DFT results

Formula  Symmetry  Functional  Computed band gap [eV]  experiment
VO2  Fd-3m  HSE06  0.00  VO2 (phase not stated): optical gap 0.6 eV (semiconducting low-temperature phase, approximate, gradual absorption edge, optical absorption)